[r2SCAN+rVV10//rev-vdW-DF2] reaction Mo(cyclo[CCHCHCHCHCH])* → Mo* + cyclo[CCHCHCHCHCH]* on Mo(321) precovered with 7.2 C per nm², in-plane cell area 1.11 nm² (remark: the same calculation in rev-vdW-DF2 missed its lab check on clean surfaces' barriers; the barrier may be far too high, as the path may not begin at the reactant's lowest pose; the surface itself rearranges): change in transition-state energy from the clean surface, with both energies relative to the gas = -0.12 eV
[PBEsol on r2SCAN geometries] wolfram (W) (Im-3m, #229), interstitial He atom at a coherent twin interface on the (112) plane (remark: not checked against measurements; may not be converged with the cell's size): E_seg at the most favorable fault site, negative for attraction to the fault = -1.123 eV
[PBEsol on r2SCAN+rVV10 geometries] free-standing (100)-oriented anatase TiO2 film (I41/amd, 8 cation layers thick), double-sided adsorption, 2 H2O per side per (2×1) cell of 72 Å² (remark: the same calculation in r2SCAN+rVV10 missed its lab check): surface energy per unit area (mean of both faces, relative to the crystal and free H2O at 0 K) = 0.34 J/m2, energy of adsorption on the initially bare film, per H2O (negative when energetically favoured) = -0.801 eV
[HSE06 (partly with r2SCAN force constants) + T-matrix] α-aluminum(III) oxide, Pb on the Al site, in the q = +1 charge state (remark: not checked against measurements; the defect's scattering is probably a little low; a weak resonance can come from the cell's size): frequency of resonant phonon scattering = 3.2 THz
[CCSD(T)//ωB97X-D3(BJ)] gaseous OsS, name: osmium monosulfide (remark: not checked against measurements; a ground state's spin is unsure): adiabatic ionization energy = 8.32 eV
[a mean-field microkinetic model on r2SCAN+rVV10//rev-vdW-DF2 (worse than guessing on published processes)] thermal ALD of CuAl2 on Al-terminated θ-CuAl2(001) from [CuCl]3, then Al(N(CH3)2)3, then H2, doses: 10 Pa for 2 s then 100 Pa for 10 s then 100 Pa for 10 s, with 5 s purges (remark: this model missed its lab check; growth from the precursor alone may be false; saturation is unsure, as dense layers rebuild the surface; self-limited growth, off the film's composition, with solid C favoured; the amount may depend on the film's assumed reach): net Al gain per ALD cycle at a substrate temperature of 300 °C = 7.2 atoms/nm², net Cu gain per ALD cycle at a substrate temperature of 300 °C = 15 atoms/nm²
[rev-vdW-DF2] chain-C6 adsorbed on Ir(111), chain-C6: a chain of bare carbon atoms: net Bader charge of the adsorbate = -0.84 e, adsorption-induced work function change at a coverage of one adsorbate per 1.03 nm² = -0.19 eV, highest harmonic vibrational frequency of the adsorbate = 1816 1/cm
[r2SCAN+rVV10] amorphous SiCN:H dielectric whose H atomic fraction is 39% (represented by Si36N22C28H54), reaction Si-C + HF → Si-F + H-C of one molecule with one Si-C bond, attack at Si with 1 N and 3 C nearest neighbors, breaking a typical 1.91 Å bond to C, which has 4 Si neighbors and bond angles of 99°, 102° and 108° with that bond (remark: this method missed its lab check on reaction energies; the glass is a bond-switching model): overall reaction energy from the free gas molecule and guest-free glass to the product (negative if downhill) = -0.57 eV
[PBE0-D3(BJ)//ωB97X-D3(BJ)] appearance of H⁺ from gaseous As(O)H under electron impact (co-products: AsO + 2 e⁻) (remark: not checked against measurements): thermochemical threshold at 0 K = 16.05 eV
[r2SCAN+rVV10] one Hf atom on free-standing graphene with a four-atom hole (one C and its three neighbours) (remark: not checked against measurements; leaving the opening costs more): permeation barrier across the sheet, referenced to the landing site = 0.14 eV
[HSE] O-site Cl dopant in low-density a-InGaZnO4 (5.53 g/cc), O site with original O–In bond lengths of 2.14, 2.18, 2.25 and 2.26 Å, EF at the CBM, referenced to ½Cl2 and ½O2 (remark: a learned potential made the glass; not checked against measurements; one site in one model): formation energy in charge state +1 = 0.88 eV
[scalar-relativistic r2SCAN] isolated system of two neutral oxygen atoms, spin treatment: unrestricted, state: lowest found: ⟨S**2⟩ at r = 0.07 Å = 2.01, ⟨S**2⟩ at r = 0.1 Å = 2.02, ⟨S**2⟩ at r = 0.125 Å = 2.02, ⟨S**2⟩ at r = 0.15 Å = 2.03, ⟨S**2⟩ at r = 0.2 Å = 2.07, ⟨S**2⟩ at r = 0.25 Å = 2.54